Computed values

1. MgRh2Bi4 (R-3m), (10-11) surface, 7.7 Å film: HISS (remark: doubtful: it includes the strain energy of another functional's geometry) specific surface energy 0.7 J/m2
2. La2Zn3Al6(10-10) surface (P-62m), 13.4 Å slab: PET-OMat-S (machine-learned potential) specific surface energy 1.1 J/m2
3. Sc4Au2HgAl (C2/m): r2SCAN average volume per atom 20 Å3/atom
4. CaYO4 (Cm): LDA electronic DOS in a window of about ±0.2 eV centered on the Fermi energy 0.900 states/eV per atom
5. Y2Cu2Ga(010) surface (C2/c), 8.1 Å slab: r2SCAN specific surface energy 1.4 J/m2
6. Mg4N2HF (Imma): LC-ωPBE computed band-gap energy 7.7 eV
7. YNb2Ru3(110) surface (P4/mmm), 6.7 Å slab: r2SCAN mean nearest-neighbour distance 2.679 Å, z_max − z_min of the slab's atomic positions 5.337 Å, smallest interatomic separation 2.527 Å
8. CeBr3(10-10) surface (P63/m), 13.8 Å slab: r2SCAN magnetic moment 0.2 Bohr magnetons per atom
9. Ru2Co (P-6m2), (11-20) surface, 4.0 Å film: PBEsol vacuum work function 4.5 eV
10. RhZn2Al6 (P31m), neutral Al vacancy (4-fold site), 27 atoms per supercell: r2SCAN electronic DOS in a window of about ±0.4 eV centered on the Fermi energy 0.361 states/eV per atom
11. hexagonal YH3O3(0001) surface, 8.7 Å slab: N12-SX (remark: doubtful: it includes the strain energy of another functional's geometry) specific surface energy 0.6 J/m2
12. MoIr5(010) surface (C2/m), 7.7 Å slab: r2SCAN electronic DOS in a window of about ±0.2 eV centered on the Fermi energy 1.032 states/eV per atom
13. MgAu2Bi (P4/mmm), neutral Au on the Mg site, 32 atoms per supercell: HSE06 electronic DOS in a window of about ±0.4 eV centered on the Fermi energy 0.289 states/eV per atom
14. CaPdAs2 (Cmcm): PET-OMat-S (machine-learned potential) G_VRH 23.24 GPa, VRH-averaged elastic modulus E 63.47 GPa, Poisson's ratio (Voigt–Reuss–Hill average) 0.365, v_L (polycrystal) 4.345 km/s, aggregate shear-wave velocity V_S 2.001 km/s, θ_D from elastic constants 242.5 K
15. MgCu2Se2(11-20) surface (R-3m), 11.7 Å slab: HSEsol electron affinity 4.0 eV
16. Ca2LaN2(11-20) surface (R-3m), 3.7 Å slab: r²SCAN+SOC specific surface energy 0.6 J/m2
17. CuBiSF2(110) surface (Cmcm), 14.7 Å slab: HISS+SOC ionization potential 6.9 eV
18. CrCo7 (P-6m2), neutral Co vacancy (site 3 of 3), 24 atoms per supercell: PBEsol+DMFT long-time d-shell moment in the paramagnet (maximum over sites) 0.687 Bohr magnetons, maximum equal-time d-shell moment 2.196 Bohr magnetons
19. CaZrNi2Sb2(11-20) surface (R3m), 4.3 Å slab: LDA (remark: doubtful: it includes the strain energy of another functional's geometry) specific surface energy 1.4 J/m2
20. Y4Ge2N(001) surface (I4/mmm), 7.5 Å slab: optB88-vdW vacuum work function 2.9 eV
21. Ba2TiSnO6 (P4/mmm): GAM elastic stiffness constant C44 102.5 GPa, Poisson's ratio (Voigt–Reuss–Hill average) 0.233, v_L (polycrystal) 6.422 km/s, aggregate shear-wave velocity V_S 3.788 km/s, θ_D from elastic constants 518.0 K
22. LuCuCoP2 (F222): SevenNet-l3i5 (machine-learned potential) average volume per atom 14 Å3/atom
23. SnTe3(110) surface (P4/nmm), 9.3 Å slab: LDA vacuum work function 4.6 eV
24. Ti3Ag3S8 (R-3m), neutral Ti interstitial, 28-atom cell: BLYP (remark: doubtful: the cells may differ in a second way, such as a distortion that only some of them made, so their differences needn't come from the stated change) electronic DOS in a window of about ±0.4 eV centered on the Fermi energy 0.483 states/eV per atom
25. SrCaRh2Ge2 (P4mm), Pb incorporated on the Ge sublattice (site 2 of 2), x_Pb = 25%: r2SCAN a-axis length 4.305 Å, mean dopant–neighbour distance over the 4 closest atoms 2.744 Å, lattice volume change on a per-atom basis 3.368 %
26. Si5Ge3N16 (P-1): HSE06 average volume per atom 8 Å3/atom
27. Pt3Cu2 (P4/m): r²SCAN+SOC electronic DOS in a window of about ±0.2 eV centered on the Fermi energy 0.876 states/eV per atom
28. Ti2ZrMoSe8 (C2/m): rVV10 magnetic moment 0.1 Bohr magnetons per atom
29. La2Co2PbGe3Si2 (C2): HSE06 average volume per atom 19 Å3/atom
30. Hf3VSe6Te2 (Pm), two-dimensional (2D) nanosheet, 2-layer slab: r²SCAN+D3(BJ) (remark: doubtful: the run may have ended in a false, metastable or unconverged electronic or spin state) electronic DOS in a window of about ±0.2 eV centered on the Fermi energy 0.290 states/eV per atom, degree of spin polarisation around E_F 61.72 %
31. Ta2Ni3Ge(10-10) surface (P63/mmc), 12.6 Å slab: PBEsol electronic DOS in a window of about ±0.2 eV centered on the Fermi energy 1.421 states/eV per atom
32. TiRuAgAl(100) surface (I-4m2), 3.7 Å slab: r2SCAN (remark: doubtful) vacuum work function 3.7 eV